DFT results

| Crystal | Symmetry | Functional | Result |
|---|---|---|---|
| monoclinic Tm<sub>2</sub>PrNa<sub>3</sub>S<sub>6</sub> | No. 12 | DFT-r2SCAN | density of states effective mass for electrons 1.4 m₀; effective DOS N<sub>c</sub> (T = 300 K) 4.3e+19 cm^-3; energy separation between the two lowest conduction bands 0.37 eV; valence-band hole effective mass 1.2 m₀; m<sub>h</sub>* (DOS) 2.3 m₀; effective valence band density of states (300 K) 8.6e+19 cm^-3 |
| CsSmMnSe3 | Cmcm | r2SCAN+rVV10 | density of states effective mass for electrons 3.2 m₀; effective DOS N<sub>c</sub> (T = 300 K) 1.4e+20 cm^-3; gap to the next-higher conduction band in the same spin channel 0.04 eV; valence-band hole effective mass 3.7 m₀; m<sub>h</sub>* (DOS) 6.5 m₀; effective valence band density of states (300 K) 4.1e+20 cm^-3 |